- aqueous Si(OH)$_{3}$-OSiH$_{3}$ + F⁻ reaction (Si–O cleavage, SiO$_{2}$ cluster model), microsolvated by 6 extra waters, 1 mol/L etchant, associative route: r²SCAN-D4/SMD//B3LYP-D4 (remark: this method missed its lab check) Gibbs free energy of association of the separated reactants into the reactant complex at 25 °C -6.8 kJ/mol, Gibbs free energy of the first transition state (Si-F bond formation) relative to the separated reactants at 25 °C 30.0 kJ/mol, free energy ΔG of the reaction intermediate referenced to infinitely separated reactants (adduct, 25 °C) 10.0 kJ/mol, ΔG‡(TS2) with respect to the separated reactants for Si–O bond scission at 25 °C 49.2 kJ/mol, ΔG of the product complex vs. separated reactants (25 °C) 9.3 kJ/mol
- individual Cr atom on a free-standing 1H-MoS$_{2}$ membrane with a single-atom Mo vacancy: rev-vdW-DF2 on r²SCAN+rVV10 geometries (remark: the same calculation in r2SCAN+rVV10 missed its lab check) maximum binding energy over all sites, relative to the free atom (positive = bound) 10.73 eV, energy at the most stable site relative to an adatom on the pristine sheet -9.35 eV